DFT results

When Hg-substituted InAs (F-43m, 1.56% Hg occupancy on the In site, 2.8×10²⁰ cm⁻³) (neutral dopant repeated periodically, cell clamped at the dopant-free r2SCAN+rVV10 lattice, SO coupling ignored) is calculated with LAK on r²SCAN geometries (remark: the same calculation in HSE06 missed its lab check), the calculated change in the band gap on doping (between the host-like band edges) is -0.062 eV. We ran TASK on r²SCAN geometries on P-substituted GaAs (F-43m, 1.56% P occupancy on the As site, 3.4×10²⁰ cm⁻³) (neutral dopants arranged periodically, fixed undoped r2SCAN cell, without spin-orbit interaction) (remark: the same calculation in HSE06 missed its lab check) and found that its calculated change in the band gap on doping (between the host-like band edges) is 0.007 eV. We ran HSE06 on r²SCAN+rVV10 geometries on R3m γ-InSe with 3.12% Si_In (Si concentration 5.3×10²⁰ cm⁻³) (bulk van der Waals crystal, ordered neutral dopants on the site next to 3 Se and 1 In in the layer's upper half along z, lattice fixed at undoped-host r2SCAN+rVV10 values, 3m site, without spin-orbit coupling) (remark: this method missed its lab check; another form is close in energy, and other methods may prefer it) and found that its calculated change in the band gap on doping (between the host-like band edges) is -0.070 eV. We ran TASK on r²SCAN geometries on rutile GeO2 (P42/mnm) with Sb on 6.25% of the Ge sites (2.2×10²¹ cm⁻³) (periodic array of neutral dopants, at the undoped r2SCAN lattice, no spin-orbit coupling) (remark: the same calculation in HSE06 missed its lab check) and found that its calculated change in the band gap on doping (between the host-like band edges) is -0.119 eV. We ran DFT (r2SCAN) on P-4m2 InAlP2 doped with 6.8×10^20 cm^-3 C on P sites (3.12% substitution) (ordered alloy, periodic dopants in charge state q = 0, undoped lattice parameters from r2SCAN, w/o SOC) (remark: the same calculation in HSE06 missed its lab check) and found that its calculated change in the band gap on doping (between the host-like band edges) is -0.005 eV.